nitrogen vacancy near the Si₂N₂O/Si(001) interface, at a depth of 2.4 Å in amorphous Si₂N₂O from interface 1, 3-fold coordinated by Si
functional: HISS
remark: one site in one model; a metastable level in HSE06; the same calculation in HSE06 missed its lab check
Fermi energy relative to the Si VBM at which charge states 0 and -1 are equally stable: 1.08 eV

O vacancy with added 2 H near the interface of HfO2/SiO2 on Si(001), 0.1 Å deep in a-SiO₂ from interface 1 (top (001) surface of Si)
functional: HISS
remark: one site in one model; a metastable level in HSE06; the passivant doesn't stay bonded at the defect; the same calculation in HSE06 missed its lab check
Fermi energy relative to the Si VBM at which charge states +2 and +1 are equally stable: 0.17 eV

O-vacancy center plus extra N in the near-interface region of the Si₄O₅N₂/Si(001) structure, z = 0.3 Å into amorphous Si₄O₅N₂, with z = 0 at interface 1
functional: HISS
remark: one site in one model; the same calculation in HSE06 missed its lab check
Fermi energy relative to the Si VBM at which charge states +1 and 0 are equally stable: 0.04 eV
Fermi energy relative to the Si VBM at which charge states 0 and -1 are equally stable: 0.32 eV

H-decorated B_Si near the (001) Si–HfO₂ interface, at a depth of 3.1 Å in Si, measured from interface 1 between its upper (001) face and HfO₂
functional: HISS
remark: one site in one model; one charge is only metastable; the passivant doesn't stay bonded at the defect; its depth differs with its charge; the same calculation in HSE06 missed its lab check
Fermi energy relative to the Si VBM at which charge states 0 and -1 are equally stable: 1.89 eV
Fermi energy relative to the Si VBM at which charge states 0 and -2 are equally stable: 1.90 eV

V_Si defect near SiO₂-covered Si(001) (model 3), 2.1 Å into Si from interface 1, 4-fold Si-coordinated site
functional: HISS
remark: one site in one model; one charge is only metastable; the defect moves or rebonds away from this site; includes a wider rearrangement of the stack; its rebonding leaves an atom further out short of a bond; the same calculation in HSE06 missed its lab check
Fermi energy relative to the Si VBM at which charge states +2 and +1 are equally stable: -0.02 eV
Fermi energy relative to the Si VBM at which charge states -1 and -2 are equally stable: 1.96 eV

interstitial O near the interface of Hf0.5Zr0.5O2/SiO2 on Si(001), 0.3 Å into the amorphous Hf0.5Zr0.5O2 from interface 2, the first interface of SiO2 with Hf0.5Zr0.5O2, bonded to 1 Hf + 1 O + 1 Zr at charge 0, bonded to 1 Si + 1 Zr at charge -2
functional: HISS
remark: one site in one model; one charge is only metastable; the defect moves or rebonds away from this site; the same calculation in HSE06 missed its lab check
Fermi energy relative to the Si VBM at which charge states 0 and -2 are equally stable: -0.76 eV

O vacancy near the interface of Al₂O₃/SiO₂ on Si(001), 2.6 Å into amorphous SiO₂ from interface 4, the lower (001) face of Si against SiO₂, site bonded to 2 Si
functional: HISS
remark: one site in one model; the defect moves or rebonds away from this site; the same calculation in HSE06 missed its lab check
Fermi energy relative to the Si VBM at which charge states +2 and 0 are equally stable: 0.08 eV

missing Si atom close to the Si₃N₄/Si(111) heterointerface, 3.7 Å into Si from interface 1, 4-fold Si-coordinated site
functional: HSE06
remark: one site in one model; the defect moves or rebonds away from this site; this method missed its lab check
Fermi energy relative to the Si VBM at which charge states 0 and -1 are equally stable: 0.92 eV
E_c − E(0/-1), Si: 0.21 eV
E_t − E_v (0/-1), a-Si₃N₄: 2.38 eV
E_CBM(a-Si₃N₄) − ε(0/-1): 2.06 eV

oxygen vacancy near the Al₂O₃/Si(001) interface, 0.5 Å into a-Al₂O₃ from interface 2 (lower Si(001)/a-Al₂O₃ interface), site bonded to 1 Al and 1 Si
functional: TASK
remark: one site in one model; one charge is only metastable; includes a wider rearrangement of the stack; not converged with the cell's size; a lower structure may be missing; the same calculation in HSE06 missed its lab check
Fermi energy relative to the Si VBM at which charge states +2 and 0 are equally stable: -0.71 eV